Calculated properties

GGA-PBEsol gives off-center substitutional H at the Si site in rhodium silicide (RhSi) (No. 62) (remark: not checked against measurements) a formation energy relative to the most stable H site in the extreme Rh-rich limit, where a native defect has zero formation energy of 0.00 eV, a formation energy relative to the most stable H site in the extreme Si-rich limit, where a native defect has zero formation energy of 2.63 eV and a formation energy above that of the most favorable H site, for chemical potentials at the middle of their allowed range of 1.12 eV.
harmonic transition-state theory on r²SCAN+rVV10//rev-vdW-DF2 gives the reaction Mo((CH3)3CNH)(NH)* + H* → Mo(NH)* + (CH3)3CNH2* on Mo/N-terminated β-Mo2N(001) (remark: the same calculation in rev-vdW-DF2 missed its lab check on barriers; the program warned about an electronic state; only an estimate, as no saddle converged) a log10(k_rev/s⁻¹) at 300 °C, per site at unit coverages of 5.2.
HSE predicts that Cu on Hf's site in HfZrO4 (P21) (an ordered alloy) (remark: less sure for a partly filled d or f shell; the host's gap may be too narrow; this method missed its lab check) has a (−1/+1) CTL above the VBM of 1.26 eV, a (−1/+1) CTL below the CBM of 4.49 eV, a (−2/−1) CTL above the VBM of 1.40 eV, a (−2/−1) CTL below the CBM of 4.35 eV, a (−3/−2) CTL above the VBM of 3.99 eV and a (−3/−2) CTL below the CBM of 1.75 eV.
r²SCAN+rVV10 gives the reaction Ti(NMe2)4 → Ti(NMe2)3* + NMe2* (dissociative adsorption) on clean (111) surface of Cu (0.88 nm² cell) (remark: not checked against measurements) an E_ads of the unreacted molecule (negative = bound) of -1.53 eV, a reaction energy relative to the separated reactants of -1.19 eV and an energy change from the separated reactants to the product, at the best site located of -1.33 eV.
transition-state theory on rev-vdW-DF2//r²SCAN+rVV10 predicts that the reaction O-H* + Hf(MeCp)2Me(OMe) → O-Hf(MeCp)2(OMe)* + CH4 (Hf(MeCp)2Me(OMe) = methoxo(methyl)bis(methylcyclopentadienyl)hafnium) on W native oxide, modeled as a-WO3 with 4.1 OH/nm² (1.46 nm² cell, gas at 10 Pa) (remark: this method missed its lab check on sticking probabilities; an approximate top, which may be no true saddle; one patch of a glass that a learned potential made) has a log10 k_fwd (k_fwd in s⁻¹, adsorbed reactant) at 250 °C of 11.8.
rev-vdW-DF2 predicts that a single O-for-Ti substitution 1.0 Å under the terminating Si plane of C54 TiSi2(111) (axes a < b < c, O relaxes off the site) (remark: the clean surface is partly reconstructed) has a height of the oxygen atom over the uppermost atoms of the pristine surface of 0.01 Å, a deviation of the oxygen atom from the regular lattice position of 2.15 Å, a shortest O–Si distance of 1.74 Å, a q_Bader(O) of -1.58 e and a greatest distance moved by a host atom of 0.39 Å.
CCSD(T)//ωB97X-D3(BJ) predicts that gaseous HOCO (name: hydroxyformyl radical) has an adiabatic IP of 8.00 eV and an adiabatic electron affinity of 1.51 eV.
r²SCAN predicts that Sb substituting for N at the (111) coherent twin boundary in BN (No. 216) (a rotation twin, charge 0) has a Bader charge on Sb at the site closest to the fault plane of 0.52 e, a shortest interatomic distance from Sb at the site adjacent to the fault plane (closest site) of 1.926 Å, a net atomic charge of Sb from Bader analysis, far from the fault of 0.54 e, a shortest bond length of Sb in the bulk-like region away from the fault of 1.923 Å and a ΔV_rel at a site remote from the fault plane of 20.2 Å3.
HSE06 on r²SCAN geometries predicts that As-site Ga in the core of the 90° As-core Shockley partial in gallium arsenide (GaAs) (No. 216) (Burgers vector 1/6⟨112⟩, line along ⟨110⟩, glide plane (111), core structure: glide set, with the double-period reconstruction, one defect per 16.0 Å of line) (remark: not checked against measurements) has a most stable charge state at the dislocation core with the Fermi level at mid-gap of -2 e, a ground-state charge of the defect in bulk material away from the dislocation, E_F at the middle of the band gap of -1 e, a +1/0 charge-state transition energy in the bulk crystal, away from the dislocation, referenced to the bulk valence band edge of 0.13 eV, a 0/-1 charge-state transition energy in the bulk crystal, away from the dislocation, referenced to the bulk valence band edge of 0.33 eV and a -1/-2 charge-state transition energy in the bulk crystal, away from the dislocation, referenced to the bulk valence band edge of 0.73 eV.
ωB97M-V/C-PCM//B3LYP-D4 gives the aqueous cleavage of the Si-C bond of Si(OH)3-CH2SiH3 (a cluster model of SiC or SiCO) by OH⁻ (no further explicit waters, etchant at 1 mol/L, associative path) (remark: this method missed its lab check; the change with temperature is unreliable; with so few waters the separated reactants lie too high, so the etchant seems too reactive) a log10 of the per-bond transition state theory rate in s⁻¹ at 80 °C in 1 M etchant of 2.4.
scalar-relativistic r²SCAN predicts that a pair of neutral Si and Pt atoms in vacuum (lowest electronic state found) has an E_HOMO at R = 1.2 Å of -4.27 eV, an E_HOMO at R = 1.3 Å of -4.69 eV, an E_HOMO at R = 1.4 Å of -4.98 eV, an E_HOMO at R = 1.5 Å of -5.18 eV, an E_HOMO at R = 1.6 Å of -5.34 eV and an E_HOMO at R = 1.8 Å of -5.51 eV.
PBE0-D3(BJ)//ωB97X-D3(BJ) predicts that the gas-phase dissociative ionization e⁻ + SiCl2(NEt2) → SiCl2 + NEt2⁺ (rearranged) + 2 e⁻ (remark: not checked against measurements) has a thermochemical threshold E_th(0 K) of 7.47 eV.
r²SCAN predicts that an O atom (bonded to 2 In and 1 Zn; 3.45 Å from the defect) at interstitial H (charge +1; as a hydroxyl; nearest metals In at 2.5 Å, In at 2.7 Å, In at 2.7 Å, Ga at 2.7 Å and Ga at 2.8 Å) in amorphous InGaZnO4 (a-InGaZnO4) (remark: not checked against measurements; a learned potential made the glass; without the cell's charged background, about 0.2 eV higher per unit of positive charge; with the core hole its sign may differ) has an initial-state O 1s core-level binding energy shift relative to the O average in the defect-free film of -0.19 eV and an O 1s BE shift (initial state only, same atom, defective minus pristine) of 0.19 eV.
r²SCAN+rVV10 gives NH2 adsorbed on hydroxylated α-Al2O3(0001), with 15.3 bridging OH per nm² (coverage 0.73 per nm², intact) a length of the shortest N-H···O H-bond, measured from the adsorbate H atom to the acceptor of 1.95 Å and a largest Δr(N–H) upon adsorption of 0.009 Å.
r²SCAN-D4//ωB97X-D3(BJ) predicts that gas-phase ion-pair production with cation rearrangement (e⁻ + Ti(SiH3)Cl3 → Ti(SiH3)Cl2⁺ + Cl⁻ + e⁻) (remark: not checked against measurements) has a thermochemical threshold E_th(0 K) of 8.85 eV.
HSE gives an O atom (bonded to 3 Al at 1.78 to 1.93 Å; 2.3 Å from the defect's centre; 4.6 Å into the amorphous Al2O3 from the interface) at an O vacancy (charge 0; 5.4 Å into the amorphous Al2O3 from the interface) in a stack of a-Al2O3/(-201) β-Ga2O3 heterostructure (remark: one small model of the interface; the glass has partly ordered) a ground-state IAO charge of O of -0.90 e.
HSE predicts that Pd on Si's site in 4H-SiC (P63mc) (in its lowest form at each charge) (remark: not checked against measurements) has a change in defect formation energy at -1.5% volumetric strain under hydrostatic deformation, charge state +1, Fermi level at the VBM of 119 meV, a change in defect formation energy at +1.5% volumetric strain under hydrostatic deformation, charge state +1, Fermi level at the VBM of -116 meV, a formation energy at -2% (001) biaxial strain relative to the unstrained crystal, charge state +1, Fermi level at the valence band maximum of 203 meV, a formation energy at +2% (001) biaxial strain relative to the unstrained crystal, charge state +1, Fermi level at the valence band maximum of -56 meV, a ΔE_form (-1% strain, uniaxial stress ∥ [100], q = +1, E_F at VBM, most stable orientation) of 91 meV and a ΔE_form (+1% strain, uniaxial stress ∥ [100], q = +1, E_F at VBM, most stable orientation) of 6 meV.
r²SCAN gives an O atom (bonded to 2 In and 1 Ga at 1.84 to 2.08 Å) in amorphous InGaZnO_x (In/Ga/Zn molar ratio 10/1/1) (defect-free, quenched sample 4) (remark: such values missed their lab check; a learned potential made the glass) a NQCC C_Q for ¹⁷O of 5.89 MHz and a η (EFG) of 0.31.
r²SCAN+rVV10 gives a polar o-phase (Pca21) ZrO2 (100) film with 6 layers of metal ions and vacuum on both sides (polar axis c, with 2 HF taken up on each face per 26 Å² cell) (remark: not checked against measurements) a ⟨M–OH⟩ bond length for surface OH shared by 2 metal centers of 2.13 Å and an average q_Bader of surface OH bound to 2 cations of -0.64 e.
HSE06 on r²SCAN geometries predicts that an O atom (bonded to 1 Ga and 2 Zn; 3.28 Å from the defect) at an O vacancy (charge +2; the missing O was bonded to 3 Ga; nearest metals Ga at 2.2 Å, Ga at 2.2 Å, Ga at 2.8 Å, Ga at 3.3 Å and Zn at 3.4 Å) in non-crystalline Ga-Zn oxide of metal composition Ga:Zn = 2:1 (remark: such values missed their lab check; a learned potential made the glass; includes a lasting rearrangement of the glass) has a NQCC C_Q for ¹⁷O of -4.35 MHz.
r²SCAN molecular dynamics gives a primary knock-on oxygen atom in hafnium oxide (HfO2) (monoclinic baddeleyite structure, axes a < b < c, β = 99°, bonded to 4 Hf, 192-atom cell at 0 K, kicked about 3° off [001], 50° from pointing at a bonded neighbour, on a line that passes 0.2 Å from the O atom 2.6 Å ahead) (remark: this method missed its lab check in oxides; may be off, as a trajectory didn't conserve energy well; from the kinematics of one head-on collision with a free atom) a minimum hydrogen ion kinetic energy to reach the recoil threshold for any stable defect of 88.3 eV, a minimum helium ion kinetic energy to reach the recoil threshold for any stable defect of 30.8 eV, a minimum boron ion kinetic energy to reach the recoil threshold for any stable defect of 20.5 eV, a minimum fluorine ion kinetic energy to reach the recoil threshold for any stable defect of 19.8 eV, a minimum argon ion kinetic energy to reach the recoil threshold for any stable defect of 24.1 eV and a minimum arsenic ion kinetic energy to reach the recoil threshold for any stable defect of 34.0 eV.
scalar-relativistic MP2 gives a pair of neutral Zr and Ru atoms in vacuum (lowest electronic state found, spin-unrestricted) (remark: unlike r2SCAN's) a twice the total spin projection (2S_z) at 0.5 Å of 0.00 and a twice the total spin projection (2S_z) at 0.7 Å of 0.00.
ωB97M-V/SMD//B3LYP-D4 gives NH2OH-induced Si-O bond rupture in the Si(OSiH3)3-OH cluster model of SiO2 in aqueous media with the reagent's O as the donor atom (3 further explicit waters, etchant at 1 mol/L, associative path) (remark: this method missed its lab check) a Gibbs free energy of activation ΔG‡ at 25 °C for the greatest climb from the reactants or any previously reached minimum of 76.9 kJ/mol, a log10 of the per-bond transition state theory rate in s⁻¹ at 25 °C in 1 M etchant of -0.7 and a log10 of the dilute-limit bimolecular TST rate constant per bond in M⁻¹ s⁻¹ at 25 °C of -0.7.
CCSD(T)//ωB97X-D3(BJ) gives the gas-phase ion-pair formation e⁻ + AsH(OMe) → As(OMe)⁺ + H⁻ + e⁻ (remark: not checked against measurements) a thermochemical threshold E_th(0 K) of 10.10 eV.
ωB97M-V//ωB97X-D3(BJ) gives the gas-phase dissociation SiEtCl⁺ → SiEt + Cl⁺ (remark: not checked against measurements) a reaction energy for dissociation at 0 K of 9.26 eV.
HSE predicts that Ag on Ga's site in beta-Ga2O3 (C2/m) (on the Ga site with 6 O neighbours at a mean 2.00 Å, net spin 0 μB at charge +2 and 1 μB at charge +1) (remark: such values missed their lab check) has an emission bandwidth at 0 K for electron capture by a center of charge +2 of 0.50 eV.
r²SCAN with semicore states gives a Ga atom (bonded to 4 O at 1.85 to 1.87 Å) in amorphous InGaZnO_x (In/Ga/Zn molar ratio 2/2/1) (defect-free, quenched sample 6) (remark: such values missed their lab check; a learned potential made the glass) a C_Q(⁷¹Ga) of 19.0 MHz.
HSE06 + Boltzmann transport with a constant relaxation time gives β-Al3Y (No. 166) (r2SCAN structure) (remark: the same calculation in r2SCAN missed its lab check on Hall coefficients for a constant mean free path; the mean Hall coefficient's sign depends on the scattering that is assumed) an ordinary R_H at 295 K (H ∥ a, low-field limit, negative if electron-like) of -1.07 ×10⁻¹⁰ m³/C, an initial slope dρ_H/dB of the ordinary Hall resistivity at 295 K for B ∥ c (negative if electron-like) of -8.19 ×10⁻¹⁰ m³/C and an ordinary Hall effect (OHE) coefficient averaged over orientations at 295 K (weak field, negative for electrons) of -3.44 ×10⁻¹⁰ m³/C.
optB88-vdW//rev-vdW-DF2 gives the elementary step SiHOH* + * → SiOH* + H* on Ru(10-11) (remark: not checked against measurements) an energy change of the surface reaction, each species adsorbed on its own of -0.82 eV.
optB88-vdW//rev-vdW-DF2 gives Ti(CH3C(CH2)CH3)CpCl2 adsorbed on Al-terminated γ-TiAl(110) (remark: the same calculation in rev-vdW-DF2 missed its lab check) an E_form using solid Ti and CH4, HCl and H2 gases as references of 4.13 eV.
rev-vdW-DF2 predicts that atomic H adsorbed on Co/Si-terminated CoSi(100) precovered with 3.8 CO per nm² (1.56 nm² cell) has a shortest H–Co bond length between adsorbate and surface of 1.50 Å.
scalar-relativistic r²SCAN predicts that a pair of neutral Ca and Pt atoms in vacuum (lowest electronic state found, relative to the separate atoms) (remark: not checked against measurements) has an interaction energy ΔE_int at 0.3 Å of 8884.0 eV, an interaction energy ΔE_int at 0.35 Å of 5961.2 eV, an interaction energy ΔE_int at 0.4 Å of 4105.0 eV, an interaction energy ΔE_int at 0.45 Å of 2892.2 eV, an interaction energy ΔE_int at 0.5 Å of 2090.7 eV and an interaction energy ΔE_int at 0.6 Å of 1164.9 eV.